DFT results

| Formula | Symmetry | Case | Method | Result |
|---|---|---|---|---|
| Au6PtAg | I4/mmm | - | r2SCAN | elastic constant C33 178.8 GPa; elastic constant C44 39.68 GPa; Poisson's ratio (Hill average) 0.423; longitudinal speed of sound in a polycrystal 3.284 km/s; transverse speed of sound in a polycrystal 1.200 km/s; elastic Debye temperature 157.1 K |
| La2CI2 | P-3m1 | on the lattice of Y2CI2 | rev-vdW-DF2 | elastic constant C33 131.9 GPa; elastic constant C44 27.34 GPa; Poisson's ratio (Hill average) 0.321 |